First-principles data

shorted metal-ferroelectric-metal structure of Pca2_1 Hf<sub>0.5</sub>Zr<sub>0.5</sub>O<sub>2</sub>(001) with N-terminated TiN(111) as top and bottom electrodes, 8 cation planes thick, ordered alloy, rock-salt TiN strained to fit the film, abrupt single-domain model, polarization counted from cubic fluorite, with 1/2 H added for each outermost cation at its top interface, polarized away from the top interface, at the interface that the polarization points toward | r²SCAN+rVV10 (remark: not checked against measurements; an electrode reconstructed; the film reconstructed here) | number of contacts from film Hf to electrode Ti, normalized by interface area: 11.4 per nm² | min. contact length (film Hf to electrode Ti): 3.19 Å | mean contact distance d(Hf_film–Ti_electrode): 3.52 Å